Relaxed structures from a DFT study of the gas-phase protolysis Ti(N(CH3)2)3Cp + CH3OH → Ti(N(CH3)2)2(CH3O)Cp + HN(CH3)2

They can include metastable forms and fragments. Learned potentials proposed many of the starting structures.

A free molecule (10 C, 20 H, 2 N, 1 O and 1 Ti atoms, singlet), relaxed in ωB97X-D3(BJ):
34
pbc="F F F"
Ti 0.098 -0.212 0.149
C -0.766 2.533 -0.525
H -1.798 2.699 -0.145
H -0.842 2.078 -1.524
H -0.3 3.532 -0.636
N 0.016 1.69 0.349
C 0.212 2.272 1.658
H -0.746 2.444 2.196
H 0.724 3.251 1.585
H 0.838 1.614 2.28
C 1.659 0.293 -2.076
H 2.183 0.658 -1.182
H 1.5 1.16 -2.747
H 2.327 -0.422 -2.594
N 0.391 -0.333 -1.722
C -0.283 -0.841 -2.891
H 0.319 -1.618 -3.404
H -0.465 -0.035 -3.629
H -1.256 -1.282 -2.639
C 2.284 -1.402 1.948
H 1.631 -1.595 2.821
H 3.205 -0.917 2.317
H 2.566 -2.377 1.51
O 1.657 -0.589 1.005
C -2.052 -0.227 1.108
H -2.499 0.728 1.383
C -1.215 -1.021 1.929
H -0.902 -0.78 2.946
C -0.825 -2.166 1.184
H -0.158 -2.957 1.527
C -1.398 -2.066 -0.099
H -1.255 -2.774 -0.915
C -2.152 -0.861 -0.152
H -2.699 -0.478 -1.013

The reactants' complex (12 C, 27 H, 3 N, 1 O and 1 Ti atoms, singlet), relaxed in ωB97X-D3(BJ):
44
pbc="F F F"
Ti -0.547 -0.169 -0.309
C -0.975 1.913 1.63
H -1.98 1.915 2.098
H -0.347 1.195 2.18
H -0.536 2.918 1.782
N -1.031 1.584 0.218
C -1.83 2.525 -0.537
H -1.414 3.549 -0.468
H -2.872 2.569 -0.161
H -1.866 2.234 -1.596
C 0.337 0.975 -2.691
H 1.221 0.533 -3.188
H -0.166 1.634 -3.426
H 0.691 1.613 -1.87
N -0.579 -0.051 -2.207
C -1.129 -0.79 -3.321
H -0.329 -1.265 -3.922
H -1.811 -1.582 -2.989
H -1.693 -0.122 -4.001
C 2.169 1.008 0.257
H 2.591 1.351 -0.709
H 1.561 1.825 0.667
H 3.03 0.846 0.936
N 1.377 -0.204 0.112
C 2.206 -1.287 -0.395
H 1.611 -2.192 -0.577
H 2.687 -1.013 -1.356
H 3.017 -1.552 0.313
C -1.353 -2.421 -0.504
H -1.023 -3.044 -1.335
C -0.721 -2.31 0.752
H 0.181 -2.824 1.081
C -1.446 -1.371 1.53
H -1.173 -1.055 2.536
C -2.541 -0.914 0.76
H -3.274 -0.167 1.064
C -2.477 -1.548 -0.503
H -3.167 -1.379 -1.328
C 2.502 -0.441 3.511
H 3.377 -0.921 3.033
H 2.488 -0.744 4.57
H 2.647 0.655 3.473
O 1.283 -0.843 2.925
H 1.302 -0.634 1.964
